First-principles data

GeGa2Se2Te2 in I-4m2 was studied in SevenNet-0 (machine-learned potential), where its volume per atom equals 26.0 Å3/atom.